Simulation summary

Within r2SCAN+U, Ga$_{2}$AlVO$_{6}$ [No. 15] (calculated at 600 K) is found to have a median heat-carrier MFP of 64 nm, a median phonon group velocity (heat-carrying modes) of 4.0 km s⁻¹ and a median phonon lifetime (heat-carrying modes) of 13 ps.
Within r2SCAN meta-GGA, half-Heusler NbCoGe (calculated at 300 K) is found to have a median heat-carrier MFP of 53 nm, a median phonon group velocity (heat-carrying modes) of 3.3 km s⁻¹ and a median phonon lifetime (heat-carrying modes) of 14 ps.
Within r2SCAN meta-GGA, beta-B2O3 [Cmc21] (at 300 K) is found to have a median heat-carrier MFP of 160 nm, a median phonon group velocity (heat-carrying modes) of 6.6 km s⁻¹ and a median phonon lifetime (heat-carrying modes) of 21 ps.
NiMn$_{2}$O$_{6}$ [No. 162] (calculated at 300 K) was studied in r2SCAN+U, where its median heat-carrier MFP equals 35 nm, its median phonon group velocity (heat-carrying modes) equals 3.9 km s⁻¹ and its median phonon lifetime (heat-carrying modes) equals 7.7 ps.
Sr$_{2}$PtSnO$_{6}$ [No. 14] (calculated at 600 K) was studied in r2SCAN meta-GGA, where its median heat-carrier MFP equals 8.9 nm, its median phonon group velocity (heat-carrying modes) equals 2.9 km s⁻¹ and its median phonon lifetime (heat-carrying modes) equals 2.9 ps.
CsVS2 [C2/c] (at 600 K) was studied in r2SCAN+rVV10, where its median heat-carrier MFP equals 4.2 nm, its median phonon group velocity (heat-carrying modes) equals 2.1 km s⁻¹ and its median phonon lifetime (heat-carrying modes) equals 1.6 ps.
LiSi$_{2}$B [No. 137] (calculated at 600 K) was studied in r2SCAN meta-GGA, where its median heat-carrier MFP equals 23 nm, its median phonon group velocity (heat-carrying modes) equals 5.4 km s⁻¹ and its median phonon lifetime (heat-carrying modes) equals 3.8 ps.
Ag$_{2}$FeSnS$_{4}$ [No. 121] (calculated at 300 K) was studied in r2SCAN meta-GGA, where its median heat-carrier MFP equals 22 nm, its median phonon group velocity (heat-carrying modes) equals 1.8 km s⁻¹ and its median phonon lifetime (heat-carrying modes) equals 10 ps.
SnSiS$_{3}$ [No. 14] (calculated at 300 K) was studied in r2SCAN+rVV10, where its median heat-carrier MFP equals 27 nm, its median phonon group velocity (heat-carrying modes) equals 2.0 km s⁻¹ and its median phonon lifetime (heat-carrying modes) equals 13 ps.
Within r2SCAN meta-GGA, Ti$_{3}$VN$_{4}$ [No. 221] (calculated at 600 K) is found to have a median heat-carrier MFP of 95 nm, a median phonon group velocity (heat-carrying modes) of 5.3 km s⁻¹ and a median phonon lifetime (heat-carrying modes) of 15 ps.
lithium orthotitanate [No. 63] (calculated at 300 K) was studied in r2SCAN meta-GGA, where its median heat-carrier MFP equals 26 nm, its median phonon group velocity (heat-carrying modes) equals 4.1 km s⁻¹ and its median phonon lifetime (heat-carrying modes) equals 6.4 ps.
Within r2SCAN meta-GGA, wolframite-type MgWO4 [P2/c] (at 600 K) is found to have a median heat-carrier MFP of 11 nm, a median phonon group velocity (heat-carrying modes) of 2.9 km s⁻¹ and a median phonon lifetime (heat-carrying modes) of 3.7 ps.